First-principles data

compound, system, method, remark, E_TS relative to neutral site + NH3(g) [eV]
oxygen vacancy (V_O) in the vicinity of the SiO2/Si(001) interface, "0.0 Å into the Si from interface 1, total charge 0, reaction: Si-Si + NH3 → Si-NH2 + H-Si", HISS, "one path at one site in one model; the bonds that change differ from those named; may include a change elsewhere in the stack; more than one step, with one saddle converged; not checked against measurements", 1.91